Simulation summary

| Crystal | Space group | Case | Functional | RPA-corrected platinum vacancy formation energy [eV] |
|---|---|---|---|---|
| Pt7Ge | Fm-3m | neutral v_Pt | the RPA on a vacancy (on r2SCAN's orbitals, as a correction to PBEsol) | 0.74 |
| LaPd2Pt3 | P6/mmm | neutral v_Pt | r2SCAN with the RPA's correction | 2.07 |
| PtCdSi | P4/nmm | neutral v_Pt | r2SCAN with the RPA's correction | 2.63 |
| MoPt2 | Immm | neutral v_Pt | r2SCAN with the RPA's correction | 2.60 |